Computed values

r2SCAN meta-GGA gives Cl substituting for Al at the Σ3 (111)[1-10] symmetric tilt grain boundary in CsCl-type NiAl (1.76 solute atoms per nm²) (remark: not checked against measurements) a segregation energy from the same sort of site in bulk NiAl (negative if bound) (most stable site) of -1.01 eV.